Computed values

bare ruthenium (0001) substrate, band of the skeletal bend at N bonded to two C and two Ru (mixed with the Ru-C stretch of CH2 bonded to N and Ru; one mode per cell) at the reacting site after the step NMe2* → MeN=CH2* + H* (earlier: NMe2 is adsorbed alone), slab model with a cell area of 1.0 nm² by DFT (PBEsol) (remark: such values missed their lab check in r2SCAN+rVV10; the product may have lower forms) => harmonic normal-mode frequency 566 cm^-1
otherwise H-terminated Si0.5Ge0.5(001)-(2×1), band of the antisymmetric deformation of GeH3 bonded to Si (4 modes per cell) at the reacting site after the step Ge2H6(g) → GeH3* + GeH3* (at the two atoms of one dimer (bare Si and bare Si)), slab model with a cell area of 2.5 nm² by DFT (PBEsol) (remark: the product may have lower forms) => intensity-weighted band centre (harmonic) 842 cm^-1
OH-terminated α-cristobalite SiO2(101) with 4.9 single Si-OH groups per nm², band of the antisymmetric deformation of CH3 bonded to C (mixed with the scissor of CH2 bonded to C and N; 2 modes per cell) at the reacting site before the step O-Hf(NEtMe)(OH)2* + H2O → O-Hf(OH)3* + HNEtMe (earlier: Hf(NEtMe)4 binds at O-H and loses NEtMe as HNEtMe, then H2O replaces the grafted group's NEtMe with OH, releasing HNEtMe (twice)), slab model with a cell area of 1.6 nm² by DFT (PBEsol) (remark: such values missed their lab check in r2SCAN+rVV10) => intensity-weighted band centre (harmonic) 1417 cm^-1
(0001)-oriented β-Si3N4 with 6.0 NH2 and 6.0 NH surface species per nm², band of the antisymmetric N-H stretch of NH2 bonded to Si (one mode per cell) at the reacting site after the step N-HfCl(NH2)2* + NH3 → N-Hf(NH2)3* + HCl (earlier: HfCl4 binds at N-H and loses Cl as HCl, then NH3 replaces the grafted group's Cl with NH2, releasing HCl (twice)), slab model with a cell area of 1.5 nm² by rev-vdW-DF2 (remark: such values missed their lab check in r2SCAN+rVV10; the product may have lower forms) => harmonic normal-mode frequency 3466 cm^-1